Calculated properties

LDA on r²SCAN+rVV10 geometries predicts that a free-standing (001) film of 2 cation layers cut from polar orthorhombic (Pca21) ZrO2 (polar axis c, with 2 H2O taken up on each face per 27 Å² cell, faces named by its polarization as cut) (remark: the same calculation in r2SCAN+rVV10 missed its lab check; the film left that phase as it relaxed, and what it became depends on the search; rough, as the bare film leaves this phase) has an energy change from the bare film (per H2O taken up, negative if favorable) of -1.767 eV. PBEsol on r²SCAN+rVV10 geometries gives a free-standing (011) film of 8 cation layers cut from polar orthorhombic (Pca21) Hf0.5Zr0.5O2 (polar axis c, Hf and Zr in alternate planes, with 1 × (Cl⁻ added on the positive face and H⁺ added on the negative face) per 37 Å² cell) (remark: not checked against measurements; rough, as the bare film leaves this phase) an energy change from the bare film (per pair of charges put on the faces, taking up HCl, negative if favorable) of -1.229 eV. r²SCAN on r²SCAN+rVV10 geometries predicts that a free-standing (101) film of 8 cation layers cut from polar orthorhombic (Pca21) HfO2 (polar axis c, with 4 H2O taken up on each face per 36 Å² cell) (remark: the same calculation in r2SCAN+rVV10 missed its lab check; includes the effect of the field from its faces' net charge; it may have no barrier to the lower form; only metastable) has an energy change from the bare film (per H2O taken up, negative if favorable) of -1.369 eV.